First-principles data

(001)-oriented ferroelectric KNbO3 film (P4mm) sandwiched between short-circuited TiC(001) electrodes, 16 cation planes thick, ending in NbO2 below and KO above, rock-salt TiC strained to fit the film, abrupt single-domain model, polarized toward the top interface, at the interface that the polarization points away from; r2SCAN+rVV10 (remark: not checked against measurements; the electrode is strained by up to 8.1%); areal density of contacts between niobium in the film and titanium in the electrode 25.4 per nm²; shortest distance from a film niobium atom to an electrode titanium atom 3.05 Å; average length of interfacial contacts between Nb atoms of the film and Ti atoms of the electrode 3.06 Å